Calculated properties

Mn3Ge5Br16 in Cm; r²SCAN+U+rVV10; average Bader volume of Mn 12.3 Å³; average Bader volume of Ge 17.8 Å³; average Bader volume of Br 35.6 Å³
CrAuAl₂ in P4/mmm; r2SCAN meta-GGA; average Bader volume of Cr 13.2 Å³; average Bader volume of Au 26.8 Å³; average Bader volume of Al 10.1 Å³
BaAg2Hg2O4 in P4/nbm; r2SCAN meta-GGA; average Bader volume of Ag 22.3 Å³; average Bader volume of Ba 24.5 Å³; average Bader volume of Hg 20.1 Å³; average Bader volume of O 13.9 Å³
YMg₂Au₄Ga in R3̄m; r2SCAN meta-GGA; average Bader volume of Y 15.4 Å³; average Bader volume of Mg 6.0 Å³; average Bader volume of Au 27.8 Å³; average Bader volume of Ga 14.3 Å³